Task: estimate the ensemble Monte Carlo (on r²SCAN's valleys corrected by HSE06) result for CaAl2O4 (Fd-3m) (bands: hse06, direction: fastest, kelvin: 300, field: 300, length: 50).
Answer: transient electron drift velocity averaged over the initial 50 nm at 300 kV/cm 1.53 10⁷ cm/s and longitudinal electron mobility (∥ E, Monte Carlo) 250 cm²/Vs

Q: What does r²SCAN+U give for the calcium manganite (120) surface (Pnma)?
A: The surface energy per unit area is 1.54 J/m².

Q: What does r²SCAN+rVV10 give for ThSbN (C2/m)?
A: The crystallographic density D_x is 8.85 g/cm^3, the energy above the lowest-energy combination of other phases is -5 meV per atom, the cohesive energy is 6.14 eV per atom and the density of states at the Fermi energy is 0.06 per eV per atom.

Task: estimate the HSE06+D3 result for Ag2SnSeS2 (Cmc21).
Answer: V/N 24.6 Å^3/atom

Task: estimate the Boltzmann equation in r²SCAN, with Al's mass set to 69.7 result for YAB (YAB) (R32) (temperature: 300, grain: 20, mass of: Al, mass: 69.7).
Answer: Tr(κ_ph)/3 at T = 300 K from the phonon Boltzmann equation at the r2SCAN level, with one atomic species assigned a different mass 9.56 W m⁻¹ K⁻¹, maximum directional κ_L at 300 K from the r2SCAN phonon Boltzmann transport equation with one element's mass modified 11.29 W m⁻¹ K⁻¹, lattice thermal conductivity along the least conductive direction at 300 K (BTE, r2SCAN, one element's atomic mass modified) 8.70 W m⁻¹ K⁻¹, lattice thermal conductivity anisotropy κ_max/κ_min at 300 K with one element's mass changed (BTE, r2SCAN) 1.30, orientationally averaged lattice thermal conductivity κ_l at 300 K with monoisotopic elements and mass substitution on one species (Peierls–Boltzmann equation, r2SCAN) 9.61 W m⁻¹ K⁻¹ and average phonon linewidth-to-frequency ratio at 300 K from the r2SCAN Boltzmann transport equation with the mass of one element modified 1.13 %

Q: What does r2SCAN meta-GGA give for Na₂Au₃Sn₅ (Cmc2₁)?
A: The crystallographic density D_x is 8.65 g/cm^3, the energy above the lowest-energy combination of other phases is 11 meV per atom, the cohesive energy is 3.12 eV per atom and the density of states at the Fermi energy is 0.24 per eV per atom.

Task: estimate the r2SCAN meta-GGA result for Cd₃BeTe₄ (P4̄3m).
Answer: κ_L along a at 300 K (BTE, r2SCAN) 4.69 W m⁻¹ K⁻¹, lattice thermal cond. κ_latt ∥ b (T = 300 K, r2SCAN, Boltzmann eq.) 4.69 W m⁻¹ K⁻¹, κ_L,c(300 K) from DFT (r2SCAN) + phonon BTE 4.69 W m⁻¹ K⁻¹, phonon MFP at 50% of cumulative κ_L at 300 K from the Boltzmann transport equation with r2SCAN 77.1 nm, average LTC at 300 K excluding isotope scattering, from r2SCAN Boltzmann transport calculations 4.80 W m⁻¹ K⁻¹ and fractional four-phonon contribution to the inverse lifetime of heat-carrying phonons at 300 K from Boltzmann transport theory at the r2SCAN level 21.1 %

Task: estimate the r2SCAN meta-GGA result for the (100) surface of CdRh2S4 (Fd-3m).
Answer: surface energy per unit area 0.93 J/m²

Q: What does r2SCAN meta-GGA give for SrMn₂P₂ (I4/mmm)?
A: The magnetic moment is 0.00 μB/atom.

Q: What does HSE06 hybrid DFT give for BaCu(PO₄)F (P2₁2₁2₁) (temperature: 300) (remark: without scattering by spins)?
A: The phonon thermal conductivity in the direction of highest conductivity at 300 K from HSE06 Boltzmann transport calculations is 1.43 W m⁻¹ K⁻¹, the κ_L,avg (300 K, isotopically pure, BTE, HSE06) is 1.32 W m⁻¹ K⁻¹, the phonon thermal conductivity along a at 300 K from the BTE with HSE06 force constants is 1.11 W m⁻¹ K⁻¹, the b-axis lattice thermal conductivity at 300 K (HSE06, phonon BTE) is 1.43 W m⁻¹ K⁻¹ and the component of the lattice thermal conductivity tensor along c at 300 K (DFT-HSE06, BTE) is 1.40 W m⁻¹ K⁻¹.

Q: What does r2SCAN meta-GGA give for Mg3Ag (P63/mmc)?
A: The V/N is 19.8 Å^3/atom.

Task: estimate the DD-RSH-CAM with spin-orbit coupling result for strontium azide (Fddd).
Answer: calculated energy by which the lowest direct gap exceeds the band gap with the DD-RSH-CAM functional 0.00 eV

Task: estimate the r²SCAN+rVV10 result for Mg₂Al₂Po₅ (P3̄m1).
Answer: V/N 32.6 Å^3/atom

Task: estimate the perturbation theory (r²SCAN) result for ordered Ge₀.₅Si₀.₅O₂ (P3₁21) (temperature: 600, bands: hse06, carriers: electrons, doping: 19).
Answer: electronic relative permittivity ε_el provided to AMSET 2.6

Task: estimate the DD-RSH-CAM result for Ca₂NdTaO₆ (Pc) (remark: 4f levels left out).
Answer: calculated band gap E_g 7.39 eV

Task: estimate the strained cells' stresses (r²SCAN+rVV10) result for Ag2SiTe2Se (Cmc21) (temperature: 300, bands: hse06, carriers: holes, doping: 19).
Answer: AMSET input longitudinal modulus 67 GPa

Q: What does HSE06 hybrid DFT give for CaIn₂F₈ (P2₁/c)?
A: The calculated band gap E_g is 6.52 eV.

Q: What does strained cells' stresses (r²SCAN+rVV10) give for CdGaSbS (Pmn2₁) (temperature: 300, bands: hse06, carriers: holes, doping: 19)?
A: The AMSET input longitudinal modulus is 90 GPa.

Q: What does Boltzmann equation in the hybrid HSE06, with O's mass set to 4 give for grattarolaite (Fe₃O₃(PO₄)) (temperature: 300, mass of: O, mass: 4.0)?
A: The mean relative phonon linewidth at 300 K (BTE, HSE06, one element's mass changed) is 2.52 %, the relative coherence contribution to the lattice thermal conductivity at 300 K (BTE, HSE06, mass of one element modified) is 3.36 %, the 4ph share of the total scattering rate of heat-carrying phonons at 300 K (HSE06 phonon BTE, mass substitution on one element) is 15.3 % and the phonon mean free path at 50% cumulative lattice thermal conductivity at 300 K (BTE, HSE06, one element's mass changed) is 33.8 nm.

Task: estimate the r²SCAN+rVV10 result for Sc5Sb4Se (Immm).
Answer: ΔH_f -1.27 eV per atom

Task: estimate the r²SCANh result for BaSnGe₃O₉ (P6̄c2).
Answer: calculated lowest direct bandgap 4.83 eV, crystallographic density D_x 4.83 g/cm^3 and energy above the lowest-energy combination of other phases 5 meV per atom

Task: estimate the r²SCAN+U+rVV10 result for MgHfCl6 (P-31c).
Answer: shear elastic modulus 10 GPa and E 26 GPa

Q: What does r²SCAN+rVV10 give for Y₃CBi (Cmmm)?
A: The ΔH_f is -0.73 eV per atom.

Task: estimate the r2SCAN meta-GGA result for La2ZnAs4 (I-4m2).
Answer: V/N 23.9 Å^3/atom